DFT results

F solute diffusion along the fcc-Rh Σ7 (321)/[-111] symmetric tilt GB by DFT (PBEsol) (remark: the same calculation in r2SCAN missed its lab check) -> segregation energy from the energetically most favorable site in bulk rhodium (negative if exothermic) -1.46 eV